First-principles data

Calculations on a C atom (bonded to H, 2 C and Pt, and to W of the surface) of intact adsorbed Pt(MeCp)Me3 on pristine tungsten (110) substrate (0.88 nm⁻² coverage) with r2SCAN ΔSCF on r2SCAN+rVV10 geometries (remark: its lab check passed, but had no case like this; partly dissociated, with a bond stretched by over 18%; at best metastable, as a reacted form is lower) yield a C 1s core-level binding energy relative to EF (calibrated against one experimental peak) of 284.11 eV.